DFT results

crystal, case, theory, remark, result
amorphous InGaZnO4 of low density (5.24 g/cm³), "O atom (bonded to 1 In, 1 Ga and 2 Zn; 3.01 Å from the defect) at interstitial H (charge -1; as a hydroxyl; nearest metals Zn at 2.4 Å, In at 2.6 Å, In at 3.0 Å, Ga at 3.2 Å and Ga at 3.2 Å)", DFT-r2SCAN, "not checked against measurements; a learned potential made the glass; metals trap two of the electrons, and in HSE06 such forms are almost never as stable as charge +1; includes a lasting rearrangement of the glass; without the cell's charged background, about 0.2 eV higher per unit of positive charge; with the core hole its sign may differ", O 1s XPS binding energy shift (initial-state approximation) referenced to the mean of all O sites in the defect-free film -0.13 eV; initial-state oxygen 1s core-electron binding energy minus that of the same atom without the defect -0.16 eV
amorphous SiO2 surface model (OH coverage = 4.1 nm⁻²), "band of the Si-O stretch of OH bonded to Si (mixed with the motion of the slab's own bonds; 3 modes per cell) at the reacting site before the step O-H* + SiH3(NiPr2) → O-SiH3* + HNiPr2, 1.5 nm² surface cell", r²SCAN+rVV10, "one small patch, and a learned potential made the glass", "average bond length for the stretching mode 1.619 angstrom; k_∥ (Cartesian, interatomic, along the bond) 28.4 eV/Å²; relative weight of the specified vibration in the band 67 %"
reaction Ru(acac)2(CO)2(g) + 19/2 O2(g) → Ru(s) + 6 CO2(g) + 6 CO(g) + 7 H2O(g), acac: acetylacetonate, r²SCAN+rVV10//rev-vdW-DF2, "this method missed its lab check, putting depositions too far uphill", "electronic energy change of the reaction, ΔE -31.03 eV; free energy of reaction, ΔG_r, at 200 °C and a partial pressure of 1 bar for each gas -37.27 eV; free energy of reaction, ΔG_r, at 300 °C and a partial pressure of 1 bar for each gas -38.51 eV; free energy of reaction, ΔG_r, at 400 °C and a partial pressure of 1 bar for each gas -39.75 eV"
NH3/(2×1)-O/Mo(110) with half a monolayer of threefold-site O, "coverage 0.89 × 10¹⁴ cm⁻², molecular state", r²SCAN+rVV10, -, "distortion energy of the surface on adsorption 0.21 eV; adsorbate deformation energy 0.01 eV; adsorbate-slab interaction energy, excluding deformation energies -1.41 eV; non-local dispersion part of the adsorption energy -0.19 eV; ΔZPE of adsorption 0.12 eV; highest harmonic wavenumber of the adsorbate 3541 cm-1"
silicon (100) surface in the 2×1 reconstruction with one hydrogen atom bonded to each dimer atom, "C atom (in C5H5Ru; bonded to H, 2 C and Ru; one of 5 alike) of the adsorbed product of the step Si-H* + RuCp2 → Si-Ru(C5H5)* + CpH, at a coverage of 0.85/nm²", PBEsol ΔSCF on r²SCAN+rVV10 geometries, "not checked against measurements; the product may have lower forms; less sure, as electrons probably drifted into a level that the hole pulls down", "core-level C 1s binding-energy shift (relative to C bonded to H, 2 C and Ru in gaseous RuCp2) -0.48 eV"
gas-phase ligand-exchange TS for TiI4 + Al(C2H5)3 → Ti(C2H5)I3 + Al(C2H5)2I, step 2 of the 2-step singlet mechanism, ωB97X-D3(BJ), -, aluminum–iodine distance for the bond that the reaction forms 2.53 angstrom; Mayer bond order of the Al–I bond formed in the reaction 0.90
surface-hydroxylated α-Al2O3(0001) with bridge-bonded OH at an areal density of 15.3 nm⁻², "band of the antisymmetric Mo-F stretch of F bonded to Mo (mixed with the bend of OH bonded to two Al; the lower in wavenumber of 2 such; one mode per cell) at the reacting site after the step O-H* + MoF6 → O-MoF5* + HF, 1.4 nm² surface cell", DFT-PBEsol, "not checked against measurements; the product may have lower forms; less sure, as it couples to atoms that were held; rough, from few k-points", total in-plane IR intensity per cell (both components added) 70 km/mol
clean m-HfO2(-111), "F atom (in C5HF6O2; bonded to C; F-C 1.33 Å; one of 2 alike) of reacted hexafluoroacetylacetone (enol) (split into C5HF6O2 (on Hf) and H (on O)), at a coverage of 0.76/nm²", r²SCAN+rVV10, other products may be lower, height above the topmost non-hydrogen atom of the adsorbate-free surface 2.2 angstrom